Simulation summary

[PBEsol] In3Ga2P3As2 [R3m], at 1 GPa: min. optical phonon freq. at Γ (imag. as negative) = 36.04 cm⁻¹
[PBE] Hf2LaKO6 [P4/mmm, tetragonal]: min. optical phonon freq. at Γ (imag. as negative) = -73.97 cm⁻¹
[PBEsol] MoNb2 [Fmmm, orthorhombic]: min. optical phonon freq. at Γ (imag. as negative) = 142.0 cm⁻¹
[PBEsol] Li4NBr [P-43m, cubic]: min. optical phonon freq. at Γ (imag. as negative) = 71.39 cm⁻¹, refractive index difference n_e − n_o = 0.000
[PBEsol] Al3Sn [P63/mmc]: min. optical phonon freq. at Γ (imag. as negative) = 43.25 cm⁻¹
[PET-OMat-S (machine-learned potential)] NiCoZrSi2 [I-4m2, tetragonal]: min. optical phonon freq. at Γ (imag. as negative) = 159.1 cm⁻¹
[rVV10] Fe2OSe [P4/mmm, tetragonal] (remark: not the ground state): min. optical phonon freq. at Γ (imag. as negative) = 54.57 cm⁻¹
[PBE] AlRuLa2O6 [I4/m, tetragonal]: min. optical phonon freq. at Γ (imag. as negative) = -105.3 cm⁻¹
[r2SCAN] Cu3Au-type Pt3Ni: min. optical phonon freq. at Γ (imag. as negative) = 116.5 cm⁻¹
[WC] wurtzite ZnO [P63mc, hexagonal]: min. optical phonon freq. at Γ (imag. as negative) = 54.18 cm⁻¹
[PBE] PbAlAsSe [P4/mmm]: min. optical phonon freq. at Γ (imag. as negative) = -107.8 cm⁻¹
[PBE] rhombohedral Al4C3 [R-3m], +3% biaxial strain in the (0001) plane, other dimensions held: min. optical phonon freq. at Γ (imag. as negative) = 170.3 cm⁻¹
[SevenNet-0 (machine-learned potential)] SnInMn6C2 [P4/mmm, tetragonal]: min. optical phonon freq. at Γ (imag. as negative) = 46.84 cm⁻¹
[MACE-MPA-0 (machine-learned potential)] AlFeLa2O6 [R-3, rhombohedral]: min. optical phonon freq. at Γ (imag. as negative) = 32.74 cm⁻¹
[r2SCAN] HfZrGe2O8 [Pmmm]: min. optical phonon freq. at Γ (imag. as negative) = 51.03 cm⁻¹
[PBE] Cd4YAsO4 [P4/mmm, tetragonal]: min. optical phonon freq. at Γ (imag. as negative) = 50.81 cm⁻¹
[revPBE] WS2, isolated sheet: min. optical phonon freq. at Γ (imag. as negative) = 284.3 cm⁻¹
[PBE+D3] 2H-SiC: min. optical phonon freq. at Γ (imag. as negative) = 258.5 cm⁻¹
[PBE] MnSi [P213, cubic], on the lattice of RhSi: min. optical phonon freq. at Γ (imag. as negative) = 167.3 cm⁻¹
[MACE-MPA-0 (machine-learned potential)] AlBe3 [P-6m2, hexagonal] (remark: doubtful: it relaxed to a cell whose proportions differ from the given one's by over 8%): min. optical phonon freq. at Γ (imag. as negative) = 194.2 cm⁻¹
[PBE+D3(BJ)] ZnCdSSe [P3m1, trigonal], +3.6% uniaxial strain along [0001]: min. optical phonon freq. at Γ (imag. as negative) = 46.00 cm⁻¹
[rev-vdW-DF2] Pb4S2SeTe [Pmm2, orthorhombic]: min. optical phonon freq. at Γ (imag. as negative) = -54.55 cm⁻¹
[PBE] AlIn2ScN4 [P-42m, tetragonal], on the lattice of ScGa2AlN4: min. optical phonon freq. at Γ (imag. as negative) = 95.70 cm⁻¹, average high-frequency dielectric constant = 6.187, polarization-averaged long-wavelength refractive index = 2.487, refractive index difference n_e − n_o = -0.030
[MACE-MPA-0 (machine-learned potential)] ordered Sc0.5Al0.5N [P4/mmm, tetragonal]: min. optical phonon freq. at Γ (imag. as negative) = 120.7 cm⁻¹